Simulation summary

Al$_3$Cu (space group C2/m), neutral copper-on-aluminum antisite defect (next to 9 Al and 3 Cu), 48-atom supercell, Cu-rich conditions / vdW-DF-cx (remark: doubtful: it includes the strain energy of another functional's geometry) / formation energy E$_f$: -0.31 eV
Ti$_2$ZrN$_3$ (space group P$\bar{3}$m1), neutral zirconium vacancy, 24-atom cell, μ$_i$ = μ$_i$(pure element) / PET-OMat-S (machine-learned potential) / formation energy E$_f$: 2.72 eV
Pd$_3$Ca$_2$Ge (space group R$\bar{3}$m), neutral palladium-on-germanium antisite defect, 24-atom cell, μ$_i$ = μ$_i$(pure element) / MACE-MPA-0 (machine-learned potential) / formation energy E$_f$: 0.30 eV
Hg$_2$Cd$_4$S$_3$Se$_3$ (space group P1), neutral selenium vacancy (next to 3 Cd and 1 Hg), 24-atom cell, μ$_i$ = μ$_i$(pure element) / DFT-r2SCAN / formation energy E$_f$: 2.06 eV
ordered Ge$_{0.875}$Si$_{0.125}$ (space group Amm2), neutral silicon vacancy, 32-atom supercell, Ge-rich conditions / LAK (remark: doubtful: it includes the strain energy of another functional's geometry) / formation energy E$_f$: 3.07 eV
Zr2CN (space group P4/mmm), neutral Zr vacancy (next to 2 C and 4 N), 32-atom cell, from the pure elements / PET-OMat-S (machine-learned potential) / formation energy E$_f$: 4.87 eV
WSeTe, neutral selenium vacancy in a sheet, 36-atom cell, μ$_i$ = μ$_i$(pure element) / DFT-PBEsol / formation energy E$_f$: 3.02 eV
Al$_2$AgCo (space group P4/mmm), neutral aluminum-on-cobalt antisite defect, 32-atom supercell, -2.4% in-plane biaxial strain, (001)-oriented in the ordered crystal's frame, pure-element reservoirs / MACE-MPA-0 (machine-learned potential) / formation energy E$_f$: 1.75 eV